First-principles data

HSE06 gives an As vacancy near where Al2O3 meets the cation-terminated (001) face of In0.5Ga0.5As (d = 2.0 Å from interface 1 on the In0.5Ga0.5As side, upper In0.5Ga0.5As (001) face with cation termination contacting Al2O3, 2×Ga + 2×In coordination) (remark: one site in one model; one charge is only metastable; includes a wider rearrangement of the stack; this method missed its lab check; includes rebonding) a Franck–Condon (vertical) charge transition level, 0 → -1, above the In0.5Ga0.5As valence band edge of 0.99 eV, a relaxation energy after the vertical transition from charge 0 to -1 of 0.44 eV, a Franck–Condon (vertical) charge transition level, -1 → 0, above the In0.5Ga0.5As valence band edge of 0.23 eV, a relaxation energy after the vertical transition from charge -1 to 0 of 0.32 eV and a total mass-weighted displacement, 0/-1 of 5.3 amu^½ Å.
HSE06 predicts that P_In near the interface of pseudomorphic In0.5Ga0.5As on InP(001) (in InP, 3.8 Å from interface 1, bonded to 4 P atoms) (remark: one site in one model; one charge is only metastable; this method missed its lab check) has a Franck–Condon (vertical) charge transition level, +1 → 0, above the In0.5Ga0.5As valence band edge of 0.76 eV, a relaxation energy after the vertical transition from charge +1 to 0 of 0.22 eV, a Franck–Condon (vertical) charge transition level, 0 → +1, above the In0.5Ga0.5As valence band edge of 0.33 eV, a relaxation energy after the vertical transition from charge 0 to +1 of 0.21 eV and a total mass-weighted displacement, +1/0 of 3.9 amu^½ Å.